When the (11-3) surface of La2NiPtO6 (P21/c) is calculated with r2SCAN, the γ_surf is 1.47 J/m².
We ran r2SCAN on the AgAsO2 (100) surface (C2) and found that its γ_surf is 0.36 J/m².
We ran r²SCAN+rVV10 on the (111) surface of lead gallium oxide (PbGa2O4) (Ama2) and found that its γ_surf is 1.21 J/m².
We ran r2SCAN on the (0001) surface of Nb2VCo3 (P63/mmc) and found that its γ_surf is 2.76 J/m².
We ran r²SCAN+rVV10 on the Cu2ZnSnTe3Se (100) surface (Cm) and found that its γ_surf is 0.50 J/m².
We ran r2SCAN on the intermetallic ZrMn6Sn6 (10-11) surface (P6/mmm) and found that its γ_surf is 0.96 J/m².
We ran r2SCAN on the (10-1) surface of potassium europium vanadium oxide (K3EuV2O8) (P2_1/m) and found that its γ_surf is 0.40 J/m².
When the intermetallic Cu7Zn9 (110) surface (Pm-3m) is calculated with r2SCAN, the γ_surf is 1.27 J/m².
When the Ba3Si2As4 (24-1) surface (C2/c) is calculated with r2SCAN, the γ_surf is 0.45 J/m².
When the intermetallic IrCu2Al7 (110) surface (P4/mnc) is calculated with r2SCAN, the γ_surf is 1.48 J/m².
When the (0001) surface of Sc3IrZn2 (P-3m1) is calculated with r2SCAN, the γ_surf is 1.52 J/m².
We ran r2SCAN on the intermetallic Zr6MnZn5 (001) surface (P4/mmm) and found that its γ_surf is 1.67 J/m².
We ran r2SCAN on the (0001) surface of Os (P63/mmc) and found that its γ_surf is 3.22 J/m².
When the (10-1) surface of calcium erbium telluride (Ca2Er3Te6) (C2/m) is calculated with r²SCAN+rVV10, the γ_surf is 0.52 J/m².
We ran r2SCAN on the (010) surface of BaAu2GeSe4 (I222) and found that its γ_surf is 0.16 J/m².
When the Cu2Al2SeS3 (110) surface (C2) is calculated with r2SCAN, the γ_surf is 0.57 J/m².
We ran r²SCAN+U on the MnTeO3 (001) surface (Pnma) and found that its γ_surf is 0.29 J/m².
When the intermetallic Sc2OsPb (001) surface (P4/mmm) is calculated with r²SCAN+rVV10, the γ_surf is 1.12 J/m².
When the (0001) surface of yttrium gallium sulfide (Y3GaS6) (R3) is calculated with r2SCAN, the γ_surf is 0.16 J/m².
We ran r2SCAN on the (11-2) surface of nickel platinum silicide (Ni7PtSi8) (P-1) (without spin polarization) and found that its γ_surf is 1.77 J/m².
We ran r²SCAN+rVV10 on the V2O3(OH)2 (10-1) surface (C2/m) and found that its γ_surf is 0.49 J/m².
We ran r2SCAN on the intermetallic Ca2RhAl3 (10-10) surface (P6_3/mmc) and found that its γ_surf is 0.96 J/m².
We ran r²SCAN+rVV10 on the intermetallic Hf2CuAl3 (11-20) surface (R-3m) and found that its γ_surf is 2.22 J/m².
We ran r2SCAN on the intermetallic Sr2Ni5Zn5 (101) surface (Cmmm) (without spin polarization) and found that its γ_surf is 1.13 J/m².
We ran r2SCAN on the (210) surface of manganese scandium oxide (MnSc2O4) (Fd-3m) and found that its γ_surf is 1.64 J/m².
We ran r2SCAN on the (10-11) surface of yttrium aluminum oxide (Y3AlO6) (R-3) and found that its γ_surf is 1.40 J/m².
When the (100) surface of vanadium chromium silicide (V12CrSi3) (Pmmm) is calculated with r2SCAN, the γ_surf is 2.58 J/m².
When the (331) surface of scandium titanium oxide (Sc2Ti2O7) (Fd-3m) is calculated with r2SCAN (remark: perhaps lowered by a distortion), the γ_surf is 0.97 J/m².
When the (0001) surface of Eckstrom–Adcock carbide (Fe7C3) (P6_3mc) is calculated with r2SCAN, the γ_surf is 2.16 J/m².
When the (001) surface of tantalum niobium selenide (Ta3NbSe2) (P4mm) is calculated with r²SCAN+rVV10, the γ_surf is 0.28 J/m².
We ran r²SCAN+rVV10 on the intermetallic CaCuAl4 (112) surface (Cmcm) and found that its γ_surf is 1.19 J/m².
We ran r2SCAN on the (210) surface of titanium rhodium arsenide (TiRhAs) (Pnma) and found that its γ_surf is 1.43 J/m².